With HSE, we obtain for an Al–Si defect pair (Al_Si–Siᵢ) in Si (net spin 1 μB at charge +2 and 0 μB at charge +1) (remark: it has rearranged away from the named sites; such energies were too low in their lab check) a vertical emission energy if radiative (electron capture at charge +2) of 0.93 eV, a vertical photoionization energy (electron release from charge +1) of 0.95 eV, a vertical emission energy if radiative (hole capture at charge +1) of 0.19 eV and a vertical photoionization energy (hole release from charge +2) of 0.21 eV.
With HISS, we obtain for Sc replacing Hf (ScHf) in ferroelectric orthorhombic HfO₂ (net spin 2 μB at charge +1 and 1 μB at charge 0) (remark: the same atoms are lower as another defect; such values missed their lab check) a vertical emission energy if radiative (electron capture at charge +1) of 4.49 eV and a vertical photoionization energy (hole release from charge +1) of 2.48 eV.
Calculations on interstitial C in monoclinic ZrO2 [P21/c] (net spin 0 μB at charge 0 and 1 μB at charge -1, in a metastable form at charge 0) with HISS (remark: one charge is never the lowest (negative U); a lower electronic state was found; the host also self-traps holes; such values missed their lab check) yield a vertical emission energy if radiative (hole capture at charge -1) of 2.67 eV and a vertical photoionization energy (hole release from charge 0) of 5.79 eV.
With HISS, we obtain for Al replacing Hf (AlHf) in HfZrO₄ [Pc] (net spin 1 μB at charge 0 and 0 μB at charge -1) (remark: the same atoms are lower as another defect; such values missed their lab check) a vertical emission energy if radiative (electron capture at charge 0) of 3.25 eV and a vertical photoionization energy (electron release from charge -1) of 6.44 eV.
Calculations on Si replacing La (SiLa) in hexagonal La₂O₃ [P3̄m1] (net spin 1 μB at charge 0 and 0 μB at charge -1, in a metastable form at charge 0) with HISS (remark: one charge is never the lowest (negative U); such values missed their lab check) yield a vertical emission energy if radiative (electron capture at charge 0) of 0.20 eV and a vertical photoionization energy (electron release from charge -1) of 3.10 eV.
With HSE, we obtain for a Ti–vacancy defect pair (TiSi–VN) in β-Si₃N₄ (on the N site with 3 Si neighbours at a mean 1.73 Å, net spin 0 μB at charge +3 and 1 μB at charge +2, in a metastable form at charge +2) (remark: it has rearranged away from the named sites; one charge is never the lowest (negative U); such energies were too low in their lab check) a vertical emission energy if radiative (electron capture at charge +3) of 3.75 eV, a vertical photoionization energy (electron release from charge +2) of 5.15 eV, a vertical emission energy if radiative (hole capture at charge +2) of 0.61 eV and a vertical photoionization energy (hole release from charge +3) of 2.01 eV.
With HISS, we obtain for Mn replacing Al (MnAl) in AlN (net spin 3 μB at charge +1 and 4 μB at charge 0) (remark: such values missed their lab check) a vertical emission energy if radiative (electron capture at charge +1) of 4.29 eV, a vertical photoionization energy (electron release from charge 0) of 5.95 eV, a vertical emission energy if radiative (hole capture at charge 0) of 0.67 eV and a vertical photoionization energy (hole release from charge +1) of 2.32 eV.
Calculations on a Zn–vacancy defect pair (ZnGa–VGa) in GaN (net spin 0 μB at charge 0 and 1 μB at charge -1, in a metastable form at charge -1) with r²SCAN (remark: the same atoms are lower as another defect; a lower electronic state was found; such energies were too low in their lab check) yield a vertical emission energy if radiative (electron capture at charge 0) of 0.07 eV, a vertical photoionization energy (electron release from charge -1) of 1.73 eV, a vertical emission energy if radiative (hole capture at charge -1) of 0.64 eV and a vertical photoionization energy (hole release from charge 0) of 2.30 eV.
With DD-r2SCAN, we obtain for O on C's site next to a vacancy of C in C [Fd-3m] (net spin 1 μB at charge +1 and 2 μB at charge 0) (remark: may be a broken-symmetry spin state; such values missed their lab check) a vertical emission energy if radiative (electron capture at charge +1) of 3.57 eV, a vertical photoionization energy (electron release from charge 0) of 3.80 eV, a vertical emission energy if radiative (hole capture at charge 0) of 1.79 eV and a vertical photoionization energy (hole release from charge +1) of 2.01 eV.
Calculations on an O-site vacancy (VO) in θ-Al₂O₃ (on the O site with 3 Al neighbours at a mean 1.83 Å, net spin 1 μB at charge +1 and 0 μB at charge 0, in a metastable form at charge 0) with HISS (remark: one charge is never the lowest (negative U); such values missed their lab check) yield a vertical emission energy if radiative (electron capture at charge +1) of 2.06 eV, a vertical photoionization energy (electron release from charge 0) of 5.44 eV, a vertical emission energy if radiative (hole capture at charge 0) of 2.40 eV and a vertical photoionization energy (hole release from charge +1) of 5.77 eV.
Calculations on S replacing O (SO) in alpha-quartz GeO₂ [P3₁21] (net spin 0 μB at charge +2 and 1 μB at charge +1, in a metastable form at charge +1) with r²SCAN (remark: it has rearranged away from the named sites; the same atoms are lower as another defect; such energies were too low in their lab check) yield a vertical emission energy if radiative (electron capture at charge +2) of 0.67 eV, a vertical photoionization energy (electron release from charge +1) of 3.63 eV, a vertical emission energy if radiative (hole capture at charge +1) of 0.59 eV and a vertical photoionization energy (hole release from charge +2) of 3.55 eV.
Calculations on a Si–F defect pair (Si_C–Fᵢ) in 4H-SiC (on the hexagonal site of C, net spin 1 μB at charge 0 and 0 μB at charge -1) with r²SCAN (remark: one charge is never the lowest (negative U); such energies were too low in their lab check) yield a vertical emission energy if radiative (electron capture at charge 0) of 1.08 eV, a vertical photoionization energy (electron release from charge -1) of 2.19 eV, a vertical emission energy if radiative (hole capture at charge -1) of 0.41 eV and a vertical photoionization energy (hole release from charge 0) of 1.52 eV.
With DD-r2SCAN, we obtain for Cu replacing Ga (CuGa) in GaAs (net spin 2 μB at charge 0 and 1 μB at charge -1) (remark: such values missed their lab check) a vertical emission energy if radiative (electron capture at charge 0) of 1.01 eV, a vertical photoionization energy (electron release from charge -1) of 1.14 eV, a vertical emission energy if radiative (hole capture at charge -1) of 0.21 eV and a vertical photoionization energy (hole release from charge 0) of 0.34 eV.
Calculations on Sb on Y's site in cubic Y2O3 [Ia-3] (on the Y site with 6 O neighbours at a mean 2.28 Å, net spin 0 μB at charge +2 and 1 μB at charge +1) with r²SCAN (remark: one charge is never the lowest (negative U); the host also self-traps holes; such energies were too low in their lab check) yield a vertical emission energy if radiative (hole capture at charge +1) of 1.29 eV and a vertical photoionization energy (hole release from charge +2) of 4.00 eV.
Calculations on Al on Ge's site next to Al on Ge's site in diamond-cubic Ge [Fd-3m] (net spin 1 μB at charge -1 and 0 μB at charge -2) with DD-r2SCAN (remark: the pair isn't bound at some charges; such values missed their lab check) yield a vertical emission energy if radiative (electron capture at charge -1) of 0.25 eV and a vertical photoionization energy (hole release from charge -1) of 0.45 eV.
Calculations on Sb replacing Zn (SbZn) in ZnO (net spin 1 μB at charge +2 and 0 μB at charge +1) with HISS (remark: one charge is never the lowest (negative U); such values missed their lab check) yield a vertical emission energy if radiative (electron capture at charge +2) of 0.56 eV, a vertical photoionization energy (electron release from charge +1) of 2.56 eV, a vertical emission energy if radiative (hole capture at charge +1) of 0.90 eV and a vertical photoionization energy (hole release from charge +2) of 2.91 eV.
With r²SCAN, we obtain for Ni on B's site in BN [F-43m] (net spin 2 μB at charge -1 and 1 μB at charge -2) (remark: such energies were too low in their lab check) a vertical emission energy if radiative (electron capture at charge -1) of 0.14 eV, a vertical photoionization energy (electron release from charge -2) of 1.00 eV, a vertical emission energy if radiative (hole capture at charge -2) of 4.00 eV and a vertical photoionization energy (hole release from charge -1) of 4.85 eV.
Calculations on Rh replacing Ti (RhTi) in rutile (TiO₂) (net spin 2 μB at charge +1 and 1 μB at charge 0, in a metastable form at charge +1 and 0) with DD-r2SCAN (remark: depends on the cell's size; the host also self-traps holes; such values missed their lab check) yield a vertical emission energy if radiative (hole capture at charge 0) of 0.25 eV and a vertical photoionization energy (hole release from charge +1) of 1.61 eV.
Calculations on N on O's site next to a vacancy of Ga in beta-Ga2O3 [C2/m] (on the Ga site with 4 O neighbours at a mean 1.84 Å and the O site with 3 Ga neighbours at a mean 1.87 Å, net spin 1 μB at charge -1 and 0 μB at charge -2, in a metastable form at charge -1) with HISS (remark: one charge is never the lowest (negative U); the host also self-traps holes; such values missed their lab check) yield a vertical emission energy if radiative (hole capture at charge -2) of 1.21 eV and a vertical photoionization energy (hole release from charge -1) of 4.87 eV.
Calculations on Sb on Cd's site in zinc-blende CdTe [F-43m] (net spin 1 μB at charge +2 and 0 μB at charge +1) with HSE (remark: such energies were too low in their lab check) yield a vertical emission energy if radiative (electron capture at charge +2) of 1.20 eV and a vertical photoionization energy (hole release from charge +2) of 0.31 eV.
With HSE, we obtain for Au replacing In (AuIn) in c-In₂O₃ (on the In site with 6 O neighbours at a mean 2.18 Å, net spin 1 μB at charge +1 and 0 μB at charge 0, in a metastable form at charge 0) (remark: one charge is never the lowest (negative U); the host also self-traps holes; such energies were too low in their lab check) a vertical emission energy if radiative (hole capture at charge 0) of 0.52 eV.
With DD-r2SCAN, we obtain for Rh replacing Mg (RhMg) in MgO (net spin 1 μB at charge 0 and 2 μB at charge -1) (remark: such values missed their lab check) a vertical emission energy if radiative (electron capture at charge 0) of 1.57 eV, a vertical photoionization energy (electron release from charge -1) of 4.94 eV, a vertical emission energy if radiative (hole capture at charge -1) of 3.68 eV and a vertical photoionization energy (hole release from charge 0) of 7.05 eV.
With DD-r2SCAN, we obtain for a Mg–N defect pair (MgZn–NO) in InGaZnO₄ [P2/m] (with its cations ordered, on the O site with 2 Ga + 2 Zn neighbours at a mean 1.99 Å, net spin 1 μB at charge +2 and 0 μB at charge +1, in a metastable form at charge +1) (remark: one charge is never the lowest (negative U); the pair isn't bound at some charges; such values missed their lab check) a vertical emission energy if radiative (electron capture at charge +2) of 0.62 eV, a vertical photoionization energy (electron release from charge +1) of 3.36 eV, a vertical emission energy if radiative (hole capture at charge +1) of 0.72 eV and a vertical photoionization energy (hole release from charge +2) of 3.46 eV.
With DD-r2SCAN, we obtain for Sb on Si's site next to a vacancy of Si in zinc-blende SiGe [F-43m] (an ordered alloy, net spin 2 μB at charge -1 and 1 μB at charge -2) (remark: the same atoms are lower as another defect; the spin is unsure; it has rearranged away from the named sites; such values missed their lab check) a vertical emission energy if radiative (electron capture at charge -1) of 0.12 eV and a vertical photoionization energy (hole release from charge -1) of 0.98 eV.
With HISS, we obtain for N replacing O (NO) in HfSiO₄ [I4₁/amd] (net spin 1 μB at charge +2 and 0 μB at charge +1, in a metastable form at charge +2) (remark: one charge is never the lowest (negative U); the same atoms are lower as another defect; the spin is unsure; such values missed their lab check) a vertical emission energy if radiative (electron capture at charge +2) of 5.03 eV, a vertical photoionization energy (electron release from charge +1) of 8.18 eV and a vertical photoionization energy (hole release from charge +2) of 3.17 eV.
With r²SCAN, we obtain for P replacing S (PS) in zincblende ZnS [F4̄3m] (net spin 1 μB at charge 0 and 0 μB at charge -1) (remark: such energies were too low in their lab check) a vertical emission energy if radiative (electron capture at charge 0) of 1.94 eV and a vertical photoionization energy (hole release from charge 0) of 0.77 eV.
With r²SCAN, we obtain for vanadium replacing Si in sinoite (Si₂N₂O) (net spin 0 μB at charge +1 and 1 μB at charge 0) (remark: such energies were too low in their lab check) a vertical emission energy if radiative (electron capture at charge +1) of 3.40 eV, a vertical photoionization energy (electron release from charge 0) of 5.05 eV, a vertical emission energy if radiative (hole capture at charge 0) of 0.58 eV and a vertical photoionization energy (hole release from charge +1) of 2.23 eV.